Calculated properties

Lu3N2 [P-3m1], on the lattice of Sc3N2 by mBEEF => electronic DOS in a window of about ±0.2 eV centered on the Fermi energy 0.264 states/eV per atom
TaMn [No. 221] by AM05 => electronic DOS in a window of about ±0.2 eV centered on the Fermi energy 0.286 states/eV per atom, average electron speed at the Fermi level 6.029 10⁵ m/s
MnCo2Sn [No. 225], +3% strain applied along the [110] axis by r2SCAN => electronic DOS in a window of about ±0.2 eV centered on the Fermi energy 0.477 states/eV per atom, average electron speed at the Fermi level 4.550 10⁵ m/s, spin polarisation in the vicinity of the Fermi level 8.02 %, largest atomic spin magnetic moment 3.490 μB, strain energy per atom 8.563 meV atom⁻¹, uniaxial stress (+ tensile, − compressive) 6.951 GPa; vs measured: unstrained MnCo2Sn (L2_1, Fm-3m): ordered moment 3.6 μB (for Mn)
CaAu2 [No. 74], with the lattice vectors of CaZn2 by HSE06 => electronic DOS in a window of about ±0.2 eV centered on the Fermi energy 0.315 states/eV per atom
PdTe [No. 63] by LDA => electronic DOS in a window of about ±0.2 eV centered on the Fermi energy 0.444 states/eV per atom, average electron speed at the Fermi level 5.448 10⁵ m/s
Ta3WN4 [No. 187] by r2SCAN-L => electronic DOS in a window of about ±0.2 eV centered on the Fermi energy 0.301 states/eV per atom
Hf2SbS [No. 160] by PBEsol => electronic DOS in a window of about ±0.2 eV centered on the Fermi energy 0.587 states/eV per atom, average electron speed at the Fermi level 5.040 10⁵ m/s, modulus of rigidity (Hill average) 61.80 GPa, Young's modulus (Voigt–Reuss–Hill average) 160.1 GPa, single-crystal elastic constant C11 188.4 GPa, single-crystal elastic constant C12 75.62 GPa
Y3GaN [Pm-3m], +0.8% uniaxial strain along [001] by LDA => electronic DOS in a window of about ±0.2 eV centered on the Fermi energy 0.343 states/eV per atom, strain energy per atom 0.782 meV atom⁻¹, uniaxial stress (+ tensile, − compressive) 1.637 GPa
ZrTiSi2 [No. 38] by MGGAC => electronic DOS in a window of about ±0.2 eV centered on the Fermi energy 0.304 states/eV per atom, average electron speed at the Fermi level 3.866 10⁵ m/s
Ga2PSb [No. 156], -1% strain applied along the [1-100] axis by r2SCAN+SOC => electronic DOS in a window of about ±0.2 eV centered on the Fermi energy 0.021 states/eV per atom
SrTi2N3 [No. 71] by LDA => electronic DOS in a window of about ±0.2 eV centered on the Fermi energy 0.355 states/eV per atom
Ba2CeRuO6 [Fm-3m] by PBEsol => electronic DOS in a window of about ±0.2 eV centered on the Fermi energy 0.396 states/eV per atom, spin polarisation in the vicinity of the Fermi level -92.10 %, modulus of rigidity (Hill average) 63.36 GPa, Young's modulus (Voigt–Reuss–Hill average) 167.1 GPa, polycrystalline Poisson's ratio ν (Hill average) 0.318, longitudinal acoustic velocity (polycrystalline average) 5.853 km/s
Nb4GeC2Sb [No. 187] by HSE03 => electronic DOS in a window of about ±0.2 eV centered on the Fermi energy 0.459 states/eV per atom
Mg6AlGa [No. 123] by OFR2 => electronic DOS in a window of about ±0.2 eV centered on the Fermi energy 0.413 states/eV per atom
Ti2W3CN4 [No. 156] by LDA (VWN) => electronic DOS in a window of about ±0.2 eV centered on the Fermi energy 0.401 states/eV per atom
Sc4BS3 [Cmmm] by LDA (VWN) => electronic DOS in a window of about ±0.2 eV centered on the Fermi energy 0.285 states/eV per atom
HfIr [No. 123] by HSEsol => electronic DOS in a window of about ±0.2 eV centered on the Fermi energy 0.555 states/eV per atom, average electron speed at the Fermi level 6.146 10⁵ m/s
W4Pd [No. 69] by PBEsol => electronic DOS in a window of about ±0.2 eV centered on the Fermi energy 0.557 states/eV per atom
HfPdCuGa [No. 216] by LDA => electronic DOS in a window of about ±0.2 eV centered on the Fermi energy 0.368 states/eV per atom, average electron speed at the Fermi level 5.190 10⁵ m/s
ZrTa2VSi2 [No. 8] by r2SCAN+SOC => electronic DOS in a window of about ±0.2 eV centered on the Fermi energy 0.683 states/eV per atom
VRhCo4 [No. 216] by PBEsol (remark: doubtful) => electronic DOS in a window of about ±0.2 eV centered on the Fermi energy 1.560 states/eV per atom, spin polarisation in the vicinity of the Fermi level -58.94 %, modulus of rigidity (Hill average) 95.86 GPa, Young's modulus (Voigt–Reuss–Hill average) 252.2 GPa, single-crystal elastic constant C11 350.1 GPa, single-crystal elastic constant C12 166.7 GPa
PtSeTe [P-3m1], -2.25% uniaxial strain along [1-100] by r2SCAN+D3(BJ) => electronic DOS in a window of about ±0.2 eV centered on the Fermi energy 0.351 states/eV per atom, strain energy per atom 4.285 meV atom⁻¹, uniaxial stress (+ tensile, − compressive) -2.705 GPa
NiAs-type SnCu by PBEsol => electronic DOS in a window of about ±0.2 eV centered on the Fermi energy 0.313 states/eV per atom, average electron speed at the Fermi level 11.34 10⁵ m/s, modulus of rigidity (Hill average) 39.09 GPa, Young's modulus (Voigt–Reuss–Hill average) 102.7 GPa, single-crystal elastic constant C11 131.3 GPa, single-crystal elastic constant C12 83.04 GPa
Ti3AlB4 [No. 47] by r2SCAN => electronic DOS in a window of about ±0.2 eV centered on the Fermi energy 0.381 states/eV per atom
L12 VPd3 by HSE06 => electronic DOS in a window of about ±0.2 eV centered on the Fermi energy 0.708 states/eV per atom, spin polarisation in the vicinity of the Fermi level 35.17 %, largest atomic spin magnetic moment 2.197 μB
BaIn4Bi2 [No. 12] by PBEsol => electronic DOS in a window of about ±0.2 eV centered on the Fermi energy 0.491 states/eV per atom, modulus of rigidity (Hill average) 14.44 GPa, Young's modulus (Voigt–Reuss–Hill average) 37.21 GPa, polycrystalline Poisson's ratio ν (Hill average) 0.288, longitudinal acoustic velocity (polycrystalline average) 2.464 km/s, shear sound speed (polycrystalline) 1.343 km/s
NiAs-type ScTe [No. 194] by LDA => electronic DOS in a window of about ±0.2 eV centered on the Fermi energy 0.782 states/eV per atom
CaPd2Sn [R-3m], +1.5% uniaxial strain along [1-100] by r2SCAN => electronic DOS in a window of about ±0.2 eV centered on the Fermi energy 0.474 states/eV per atom, average electron speed at the Fermi level 7.439 10⁵ m/s, strain energy per atom 1.615 meV atom⁻¹, uniaxial stress (+ tensile, − compressive) 1.583 GPa
TiAg [No. 221] by optB86b-vdW => electronic DOS in a window of about ±0.2 eV centered on the Fermi energy 0.986 states/eV per atom, average electron speed at the Fermi level 2.868 10⁵ m/s, spin polarisation in the vicinity of the Fermi level -0.22 %, largest atomic spin magnetic moment 0.696 μB
V2Al [No. 63] by GAM => electronic DOS in a window of about ±0.2 eV centered on the Fermi energy 0.936 states/eV per atom
Sn3Ge2Si3 [No. 156] by PBEsol => electronic DOS in a window of about ±0.2 eV centered on the Fermi energy 0.185 states/eV per atom
Nb3MoCN2 [No. 44] by r2SCAN => electronic DOS in a window of about ±0.2 eV centered on the Fermi energy 0.362 states/eV per atom